Simulation summary

Task: estimate the r2SCAN+rVV10 with HSE06 band edges result for I4/mmm Mn2Au(103) on Pa-3 MgSe2(100), fit 2 (remark: this method failed a lab check: a barrier's change between two metals on one substrate).
Answer: electron barrier 2.37 eV and hole barrier 0.290 eV

Q: What does r2SCAN with HSE06 band edges give for HfSi in contact with InGaAs2 (110) (remark: this method failed a lab check: a barrier's change between two contacts on one III–V crystal; this method failed a lab check: a barrier's change between two nitrides or other such compounds on Si or Ge)?
A: The electron barrier is -0.170 eV and the hole barrier is 0.689 eV.

Task: estimate the r2SCAN+rVV10 with HSE06 band edges result for Pt (111) on a NdAlO3 (0001) substrate (remark: this method failed a lab check: a barrier's change between two metals on one substrate; 4f levels left out).
Answer: electron barrier 2.59 eV and hole barrier 3.09 eV

Q: What does r2SCAN+rVV10 with HSE06 band edges give for monolayer α-In2Se3 (tetrahedral In down) on Pt3Sn(111) (remark: this method failed a lab check: a barrier's change between two contacts, against spectra)?
A: The electron barrier is 0.760 eV and the hole barrier is 0.778 eV.

Q: What does r2SCAN+rVV10 with HSE06 band edges give for TaB (010) on a KCl (100) substrate (remark: this method failed a lab check: a barrier's change between two metals on one substrate)?
A: The electron barrier is 1.48 eV and the hole barrier is 5.12 eV.

Q: What does r2SCAN+rVV10 with HSE06 band edges give for Fm-3m Pt(100) on Fd-3m La2Sn2O7(100) (remark: this method failed a lab check: a barrier's change between two metals on one substrate)?
A: The electron barrier is 3.07 eV and the hole barrier is 1.37 eV.

Q: What does r2SCAN+rVV10 with HSE06 band edges give for HfTe3 (001) on a GaAs (110) substrate (remark: this method failed a lab check: a barrier's change between two metals on one substrate)?
A: The electron barrier is 1.29 eV and the hole barrier is 0.0110 eV.

Q: What does r2SCAN+rVV10 with HSE06 band edges give for the VSe2/single-layer ZrNCl contact (remark: this method failed a lab check: a barrier's change between two contacts, against spectra)?
A: The electron barrier is 0.624 eV and the hole barrier is 2.26 eV.

Q: What does r2SCAN+rVV10 with HSE06 band edges give for Au(001) on SnO2(101) (rutile structure)?
A: The electron barrier is 0.144 eV.
Experiment gives Au on SnO2 a Schottky barrier for electrons of 0.98 eV (298 K, photoresponse).

Task: estimate the r2SCAN+rVV10 with HSE06 band edges result for AuSn4 (010) on a RuTe2 (100) substrate (remark: this method failed a lab check: a barrier's change between two metals on one substrate).
Answer: electron barrier -0.135 eV and hole barrier 0.836 eV

Task: estimate the r2SCAN with hybrid band edges result for an a-Ta0.9Si0.1O2.45/4H-SiC gate stack (remark: a learned potential made the glass; this method failed a lab check: barrier for electrons).
Answer: electron barrier 0.313 eV

Q: What does r2SCAN+rVV10 with HSE06 band edges give for Ni (100) on a BaWO4 (001) substrate (remark: this method failed a lab check: a barrier's change between two metals on one substrate)?
A: The electron barrier is 1.70 eV and the hole barrier is 4.51 eV.